## Ba3Au4Ge4 in Immm
r²SCAN results
ΔH_f: -0.64 eV/atom